compound & symmetry & theory & DOS within ~0.2 eV of E$_F$ [states/eV per atom] \\
\hline
Cd1 Ge3 Rh2 & Fmm2, No. 42 & AM05 & 0.428 \\